First-principles data

DFT-r2SCAN predicts that an In atom (bonded to 6 O; to 5 O without the defect; 2.76 Å from the defect) at interstitial H (charge -1; as a hydroxyl; nearest metals In at 2.6 Å, In at 2.8 Å, In at 2.8 Å, In at 2.8 Å and In at 3.2 Å) in amorphous indium zinc oxide with an atomic In:Zn ratio of 2:1 (remark: not checked against measurements; a learned potential made the glass; it may ionize in a larger cell; metals trap two of the electrons, and in HSE06 such forms are almost never as stable as charge +1; includes a lasting rearrangement of the glass; without the cell's charged background, about 0.2 eV higher per unit of positive charge; with the core hole its sign may differ) has an initial-state In 1s binding energy relative to the average for indium in the defect-free film of -0.07 eV and an In 1s binding energy shift in the initial-state approximation, relative to the same atom without the defect of -0.10 eV.
DFT-r2SCAN predicts that an In atom (bonded to 5 O; to 6 O without the defect; 2.57 Å from the defect) at an O vacancy (charge 0; the missing O was bonded to 4 In; nearest metals In at 1.5 Å, In at 1.9 Å, In at 2.4 Å, In at 2.6 Å and In at 3.7 Å) in amorphous oxide with a metal composition of In:Ga:Zn = 10:1:1 (remark: not checked against measurements; a learned potential made the glass; includes a lasting rearrangement of the glass; with the core hole its sign may differ) has an initial-state In 1s binding energy relative to the average for indium in the defect-free film of 0.37 eV and an In 1s binding energy shift in the initial-state approximation, relative to the same atom without the defect of 0.43 eV.